First-principles data

r²SCAN+rVV10 gives Ni2CrTe3 (P21/m) an isolated-layer ionization energy IE (work function if metallic) of 4.78 eV, a vacuum-level shift from one side of a freestanding layer to the other of 0.00 eV, a theoretical ΔE_g (free-standing 1L − bulk) of 0.00 eV, a 2D magnetization M_2D of a freestanding layer of 6.0 μB per nm² and an energy of exfoliation of 24.9 meV/Å^2.